Calculated properties

Within r2SCAN+U+rVV10, rhombohedral YCu3CrTc3O12 (R-3, no. 148) is found to have a net spin moment of 0.15 μB per atom.